We ran r²SCAN on cubic ZnS:Ga (F-43m) with Ga_Zn on 3.12% of Zn sites, 8.0×10²⁰ cm⁻³ (neutral dopants in a periodic supercell, undoped r2SCAN lattice parameters, without SOC) (remark: not checked against measurements; its carriers are neither clearly free nor bound) and found that its computed average position of the spin-majority impurity-derived gap band with respect to the valence band top is 2.56 eV, its computed offset from the valence band maximum to the bottom of the majority-spin in-gap dopant band is 2.26 eV, its computed highest energy of the dopant-induced gap band in the majority spin channel with respect to the VBM is 2.62 eV, its fractional occupation of the majority-spin impurity band in the band gap is 97 %, its weight of the majority-spin in-gap impurity states on the Ga site is 38 % and its fraction of the majority-spin in-gap impurity band localized on the nearest neighbors of Ga is 45 %. We ran LAK on r2SCAN geometries on InP (F-43m) with C replacing 1.56% of the In atoms (3.1×10²⁰ cm⁻³) (periodic array of neutral dopants, undoped r2SCAN+rVV10 lattice, site symmetry 3m, no SOC) (remark: not checked against measurements; another form is close in energy, and other methods may prefer it) and found that its computed average position of the spin-majority impurity-derived gap band with respect to the valence band top is 0.37 eV, its computed offset from the valence band maximum to the bottom of the majority-spin in-gap dopant band is 0.33 eV, its computed highest energy of the dopant-induced gap band in the majority spin channel with respect to the VBM is 0.38 eV, its fractional occupation of the majority-spin impurity band in the band gap is 100 %, its weight of the majority-spin in-gap impurity states on the C site is 28 % and its fraction of the majority-spin in-gap impurity band localized on the nearest neighbors of C is 22 %. When the monoclinic β polymorph of Ga2O3 (C2/m) with Ga-site Ta doping (site fraction 8.33%, dopant density 3.2×10²¹/cm³) (ordered array of neutral impurities, 6 nearest-neighbor O, pure host's r2SCAN lattice, local symmetry Cs, spin-orbit coupling neglected) is calculated with HSE06 on r2SCAN geometries (remark: not checked against measurements; dopant states pin the Fermi level, so the carrier count is an estimate), the computed average position of the spin-majority impurity-derived gap band with respect to the valence band top is 4.04 eV, the computed offset from the valence band maximum to the bottom of the majority-spin in-gap dopant band is 3.78 eV, the computed highest energy of the dopant-induced gap band in the majority spin channel with respect to the VBM is 4.14 eV, the fractional occupation of the majority-spin impurity band in the band gap is 100 %, the weight of the majority-spin in-gap impurity states on the Ta site is 78 % and the fraction of the majority-spin in-gap impurity band localized on the nearest neighbors of Ta is 10 %. When ZnO (P63mc) with V on 2.78% of the Zn sites (1.2×10²¹ cm⁻³) (periodic array of neutral dopants, at the undoped r2SCAN lattice, no spin-orbit coupling) is calculated with LAK on r2SCAN geometries (remark: not checked against measurements), the computed average position of the spin-majority impurity-derived gap band with respect to the valence band top is 1.28 eV, the computed offset from the valence band maximum to the bottom of the majority-spin in-gap dopant band is 1.27 eV, the computed highest energy of the dopant-induced gap band in the majority spin channel with respect to the VBM is 1.30 eV, the fractional occupation of the majority-spin impurity band in the band gap is 100 %, the weight of the majority-spin in-gap impurity states on the V site is 80 % and the fraction of the majority-spin in-gap impurity band localized on the nearest neighbors of V is 13 %. We ran r²SCAN on rutile GeO2 (P42/mnm) with W on 4.17% of the Ge sites (1.5×10²¹ cm⁻³) (periodic array of neutral dopants, at the undoped r2SCAN lattice, site symmetry mmm, no spin-orbit coupling) (remark: not checked against measurements; another form is close in energy, and other methods may prefer it; dopant states pin the Fermi level, so the carrier count is an estimate) and found that its computed average position of the spin-majority impurity-derived gap band with respect to the valence band top is 1.69 eV, its computed offset from the valence band maximum to the bottom of the majority-spin in-gap dopant band is 1.67 eV, its computed highest energy of the dopant-induced gap band in the majority spin channel with respect to the VBM is 1.70 eV, its fractional occupation of the majority-spin impurity band in the band gap is 100 %, its weight of the majority-spin in-gap impurity states on the W site is 77 % and its fraction of the majority-spin in-gap impurity band localized on the nearest neighbors of W is 6 %. When Si3Ge (P-4m2) doped with vanadium to 7.5×10²⁰ cm⁻³ (2.08% of the silicon sites) (ordered-alloy crystal, periodically repeated neutral dopant, C2v site next to 2 Si and 2 Ge, fixed undoped r2SCAN cell, no spin–orbit coupling) is calculated with HSE06 on r2SCAN geometries (remark: not checked against measurements; another form is close in energy, and other methods may prefer it), the computed average position of the spin-majority impurity-derived gap band with respect to the valence band top is 1.08 eV, the computed offset from the valence band maximum to the bottom of the majority-spin in-gap dopant band is 0.91 eV, the computed highest energy of the dopant-induced gap band in the majority spin channel with respect to the VBM is 1.19 eV, the fractional occupation of the majority-spin impurity band in the band gap is 0.0 %, the weight of the majority-spin in-gap impurity states on the V site is 77 % and the fraction of the majority-spin in-gap impurity band localized on the nearest neighbors of V is 4 %. When O-substituted AlP (F-43m, P-site dopant fraction 6.25%, dopant concentration 1.5×10²¹ cm⁻³) (periodic dopant array, charge state q = 0, cell fixed to the undoped r2SCAN lattice, local symmetry 3m, no SOC) is calculated with LAK on r2SCAN geometries (remark: not checked against measurements), the computed average position of the spin-majority impurity-derived gap band with respect to the valence band top is 1.53 eV, the computed offset from the valence band maximum to the bottom of the majority-spin in-gap dopant band is 1.24 eV, the computed highest energy of the dopant-induced gap band in the majority spin channel with respect to the VBM is 1.59 eV, the fractional occupation of the majority-spin impurity band in the band gap is 100 %, the weight of the majority-spin in-gap impurity states on the O site is 14 % and the fraction of the majority-spin in-gap impurity band localized on the nearest neighbors of O is 37 %. We ran LAK on r2SCAN+rVV10 geometries on 2H-MoS2 (P63/mmc) with Tc on 4.17% of the Mo sites (7.7×10²⁰ cm⁻³) (bulk layered crystal, periodic array of neutral dopants, at the undoped r2SCAN+rVV10 lattice, site symmetry mm2, no spin-orbit coupling) (remark: not checked against measurements; another form is close in energy, and other methods may prefer it) and found that its computed average position of the spin-majority impurity-derived gap band with respect to the valence band top is 0.58 eV, its computed offset from the valence band maximum to the bottom of the majority-spin in-gap dopant band is 0.42 eV, its computed highest energy of the dopant-induced gap band in the majority spin channel with respect to the VBM is 0.65 eV, its fractional occupation of the majority-spin impurity band in the band gap is 100 %, its weight of the majority-spin in-gap impurity states on the Tc site is 30 % and its fraction of the majority-spin in-gap impurity band localized on the nearest neighbors of Tc is 15 %. When Zn2SnO4 (P4122) with Mo on 12.5% of the Zn sites (3.1×10²¹ cm⁻³) (periodic array of neutral dopants, site beside 6 O, at the undoped r2SCAN lattice, no spin-orbit coupling) is calculated with TASK on r2SCAN geometries (remark: not checked against measurements; the valence band edge is ill-defined), the computed average position of the spin-majority impurity-derived gap band with respect to the valence band top is 1.85 eV, the computed offset from the valence band maximum to the bottom of the majority-spin in-gap dopant band is 1.45 eV, the computed highest energy of the dopant-induced gap band in the majority spin channel with respect to the VBM is 2.06 eV, the fractional occupation of the majority-spin impurity band in the band gap is 100 %, the weight of the majority-spin in-gap impurity states on the Mo site is 78 % and the fraction of the majority-spin in-gap impurity band localized on the nearest neighbors of Mo is 14 %.